bare In0.5Ga0.5As(110), C atom (bonded to H and 2 C) of intact adsorbed hexafluoroacetylacetone (enol), coverage 0.69 per nm²
functional: HSE06 ΔSCF on r²SCAN+rVV10 geometries
remark: its lab check passed, but had no case like this; the alloy is an ordered stand-in
core-level C 1s binding energy (from the vacuum level of the adsorbate-free surface, calibrated to one measured line): 289.20 eV

amorphous Al2O3 with 7.2 OH groups/nm², C atom (bonded to 2 H, O and C; one of 3 alike) of intact adsorbed (3-aminopropyl)triethoxysilane, surface coverage 0.45 nm⁻²
functional: r²SCAN ΔSCF on r²SCAN+rVV10 geometries
remark: its lab check passed, but had no case like this; one small patch, and a learned potential made the glass; the surface is metastable, as it has a lower form
core-level C 1s binding energy (from the vacuum level of the adsorbate-free surface, calibrated to one measured line): 291.79 eV

α-cristobalite SiO2(101) with 4.9 single silanols per nm², C atom (in C6H18N3Ta; bonded to 3 H and N; one of 6 alike) of the adsorbed product of the step O-Ta(NMe2)4* + H → O-Ta(NMe2)3* + HNMe2 (earlier: Ta(NMe2)5 binds at O-H and loses NMe2 as HNMe2), coverage 0.61 per nm²
functional: PBEsol ΔSCF on r²SCAN+rVV10 geometries
remark: its lab check passed, but had no case like this; the product may have lower forms
core-level C 1s binding energy (from the vacuum level of the adsorbate-free surface, calibrated to one measured line): 291.03 eV

pristine molybdenum (110) substrate, C atom (bonded to 3 H, and to 3 Mo of the surface) of intact adsorbed CH3, surface coverage 0.89 nm⁻²
functional: RPBE ΔSCF on r²SCAN+rVV10 geometries
core-level C 1s binding energy (from the Fermi level, calibrated to one measured line): 284.25 eV